Within r2SCAN+rVV10, a surface Al atom (bonded to 5 O; 1.4 Å below the adsorbate-free surface's top heavy atom) beside the adsorbed product of the step O-H* + MoF6 → O-MoF5* + HF on (0001)-oriented α-Al2O3 with its surface hydroxylated to 15.3 bridging OH per nm² (at a coverage of 0.73/nm²) (remark: the product may have lower forms) is found to have a shortest bond length Al-O of 1.79 Å and a longest bond length Al-O of 1.92 Å.